Calculated properties

Within MS0, tetragonal CuNi2W (P4/mmm, No. 123) is found to have a mean density of states in a window of roughly ±0.2 eV centred on EF of 0.540 states/eV per atom and an average Fermi velocity of 4.477 10⁵ m/s.

rhombohedral TaHf2VC4 (R-3m, No. 166) was studied in LDA, where its mean density of states in a window of roughly ±0.2 eV centred on EF equals 0.338 states/eV per atom.

Within HSEsol, tetragonal AlFe2W(110) surface (P4/mmm, No. 123) (4.0 Å film) is found to have a mean density of states in a window of roughly ±0.2 eV centred on EF of 0.361 states/eV per atom, a spin polarization near EF of 34.26 % and a highest spin magnetic moment among all atomic sites of 2.951 Bohr magnetons.

Within r2SCAN+D3(BJ), tetragonal CuWTi(100) surface (P4/nmm, No. 129) (4.7 Å film) is found to have a mean density of states in a window of roughly ±0.2 eV centred on EF of 0.865 states/eV per atom.

Within PBEsol, hexagonal PtNbGe(11-20) surface (P-6m2, No. 187) (8.6 Å film) is found to have a mean density of states in a window of roughly ±0.2 eV centred on EF of 0.582 states/eV per atom.

monoclinic Al6CuNi2Rh3(001) surface (C2/m, No. 12) (18.7 Å film) was studied in HLE17, where its mean density of states in a window of roughly ±0.2 eV centred on EF equals 0.411 states/eV per atom.

Within LDA, a thin film exposing the (11-20) face of Al2SrH2 (about 14 Å thick, with Cl for the outermost H) is found to have a mean density of states in a window of roughly ±0.2 eV centred on EF of 0.195 states/eV per atom.

Within PBEsol, tetragonal FeInCu2Se4(100) surface (I-42m, No. 121) (5.6 Å film) is found to have a mean density of states in a window of roughly ±0.2 eV centred on EF of 0.449 states/eV per atom, a spin polarization near EF of 86.16 % and a highest spin magnetic moment among all atomic sites of 2.549 Bohr magnetons.

Within MS-B86bl, tetragonal Sn2InAg(110) surface (P4/mmm, No. 123) (4.7 Å film) is found to have a mean density of states in a window of roughly ±0.2 eV centred on EF of 0.596 states/eV per atom.

The (110) surface of Sc8PdCu2 (C2/m) (13.4 Å film) was studied in PBEsol, where its mean density of states in a window of roughly ±0.2 eV centred on EF equals 1.299 states/eV per atom.

Within PBEsol, the (100) surface of VNbO4 (Cmm2) (9.9 Å film) is found to have a mean density of states in a window of roughly ±0.2 eV centred on EF of 0.414 states/eV per atom, a spin polarization near EF of 37.08 % and a highest spin magnetic moment among all atomic sites of 1.573 Bohr magnetons.

Within r2SCAN, a thin film exposing the (11-20) face of TlK (about 11 Å thick, with Hg for the outermost Tl) (remark: doubtful: the cells may differ in a second way, such as a distortion that only some of them made, so their differences needn't come from the stated change) is found to have a mean density of states in a window of roughly ±0.2 eV centred on EF of 0.801 states/eV per atom.

A thin film exposing the (110) face of MoWNbTa (about 9 Å thick, with Cu for the outermost Mo) was studied in PBEsol, where its mean density of states in a window of roughly ±0.2 eV centred on EF equals 0.831 states/eV per atom.

hexagonal InPdPtLa(11-20) surface (P-6m2, No. 187) (9.2 Å film) was studied in HSE06, where its mean density of states in a window of roughly ±0.2 eV centred on EF equals 0.523 states/eV per atom.

Within HSE06, the (001) surface of Sc5CN4 (I4/m) (9.0 Å film) is found to have a mean density of states in a window of roughly ±0.2 eV centred on EF of 0.374 states/eV per atom.

Within r2SCAN+rVV10, TiV4Cr (C2/m) is found to have a mean density of states in a window of roughly ±0.2 eV centred on EF of 1.477 states/eV per atom.